DFT results

| formula | space group | case | method | remark | result |
|---|---|---|---|---|---|
| In5AlPSb5 | P1 | neutral Sb vacancy (site 2 of 5), 36-atom cell | PBEsol | - | mean outward shift of the defect site's first shell of neighbours -0.542 Å; largest shift of a host atom 1.767 Å |
| Ir3 Mg1 Zr2 | P4/mmm, No. 123 | point defect Ni_Ir (next to 6 Ir, 4 Mg and 4 Zr), 1 out of 12 | PBEsol | - | density of states within about 0.4 eV of the Fermi level 0.555 states/eV per atom |
| KTlCdSnTe4 | I222 | (010) surface, 16.8 Å film | HISS | doubtful: it includes the strain energy of another functional's geometry | surface energy 0.15 J/m² |
| Pb7 S3 Se4 | Cm, No. 8 | point defect Cl_Se (site 1 of 4), 1 out of 12 | r2SCAN | - | lattice constant a 7.495 Å; lattice constant b 4.298 Å; lattice constant c 24.79 Å; mean distance from the doped site to its 6 nearest neighbours 3.190 Å; change in volume per atom 0.449 % |
| Cd2 Se1 Te1 | Cm, No. 8 | - | TM | - | computed widest gap near the Fermi level 0.521 eV; computed gap between filled and empty levels 0.521 eV |
| (100) Pd5 Se1 surface | C2/m, No. 12 | 15.4 Å thick | optB86b-vdW | - | computed band gap 0.00 eV |
| CrPd12Bi3 | P4/mmm | neutral Pd-on-Bi antisite (site 2 of 2), 32-atom cell | BEEF-vdW | - | density of states within about 0.4 eV of the Fermi level 0.806 states/eV per atom; spin polarisation near the Fermi level 27.83 %; net spin moment of the cell 6.877 μB; largest spin moment on one atom 3.352 μB |
| (110) Ca1 O6 Ra2 Se1 surface | Fm-3m, No. 225 | 8.8 Å thick | HSE06 | - | computed smallest direct gap 2.973 eV |
| Ru2Co2CuAl5 | P4/mmm | - | PBEsol | - | elastic constant C44 122.0 GPa; Poisson's ratio (Hill average) 0.256; longitudinal speed of sound in a polycrystal 6.881 km/s; transverse speed of sound in a polycrystal 3.939 km/s; elastic Debye temperature 562.6 K |
| Bi2 O12 S3 | C2/c, No. 15 | point defect Nb_S (site 1 of 2), 1 out of 6 | r2SCAN | - | substitution energy -1.75 eV |
| Co3 Fe5 Ni2 | C2/m, No. 12 | - | PBEsol | - | density of states within about 0.4 eV of the Fermi level 0.917 states/eV per atom; spin polarisation near the Fermi level -63.64 %; largest spin moment on one atom 2.701 μB |
| 1T-SiTe2 | P-3m1 | - | r2SCAN+D3(BJ) | - | density of states within about 0.4 eV of the Fermi level 0.383 states/eV per atom |
| Cd1 Mg1 O4 Zn2 | I-4, No. 82 | point defect V_Zn^{0} (site 1 of 2), 32 atoms per supercell, pure elements as reference | PBEsol | - | formation energy 5.76 eV |
| (010) Hg2 Mg1 Te3 surface | Imm2, No. 44 | 6.9 Å thick | HSE06 | - | surface energy 0.15 J/m² |
| (10-10) La3 Ni2 Rh1 Sn3 surface | P-62m, No. 189 | 12.8 Å thick | BEEF-vdW | - | density of states within about 0.2 eV of the Fermi level 0.577 states/eV per atom |
| (110) Co1 Fe1 Mn1 Ti1 surface | F-43m, No. 216 | 4.0 Å thick | r2SCAN | doubtful | surface energy 2.19 J/m² |
| WMo2Co2 | I4mm | (100) surface, 10.8 Å film | PBEsol+DMFT | - | largest lasting moment of a d shell in the paramagnet 1.001 μB; largest instantaneous moment of a d shell 1.832 μB; mass enhancement of the quasiparticles 2.114 |
| SrCuGa6 | P4/mmm | - | vdW-DF3-opt2 | - | density of states within about 0.4 eV of the Fermi level 0.262 states/eV per atom |
| Cu2 Ga2 S1 Te3 | C2, No. 5 | point defect Ag_Cu, 1 out of 8 | r2SCAN+SOC | doubtful: it includes the strain energy of another functional's geometry | substitution energy 0.19 eV |
| Ga1 In1 S3 | Cmc21, No. 36 | atomically thin sheet, 1L | HLE17 | - | ionization energy 8.48 eV |
| Mo1 Se7 Te1 W3 | Pm, No. 6 | point defect V_W^{0} (site 3 of 3), 24 atoms per supercell, pure elements as reference | rVV10 | - | formation energy 3.75 eV |
| (010) Au4 Ba3 Cu2 surface | C2/m, No. 12 | 4.6 Å thick | HSE06 | - | computed band gap 0.00 eV |
| (001) rock-salt neptunium antimonide surface | - | 12.2 Å thick | PBEsol+SOC | - | magnetic moment 1.77 μB per atom |
| Al2 N1 Ti6 | Fm-3m, No. 225 | - | TASK | - | density of states within about 0.4 eV of the Fermi level 0.921 states/eV per atom |